## (101) face of α-cristobalite (SiO2) bearing 4.9 single silanols (≡Si–OH) per square nanometre, reaction O-BCl2* + H2 → O-BHCl* + HCl (co-reactant's ligand exchange; following O-H* + BCl3 → O-BCl2* + HCl; the grafted B is bonded to one O of the surface), simulation cell of area 1.63 nm²
r2SCAN+rVV10 results
zero-point correction to the activation barrier (from the adsorbed state): 0.10 eV
zero-point correction to the transition-state energy (relative to the separated reactants): 0.14 eV
zero-point correction to the adsorption energy before reaction: 0.03 eV
zero-point correction to the reaction energy (from the separated reactants to the separated products): 0.12 eV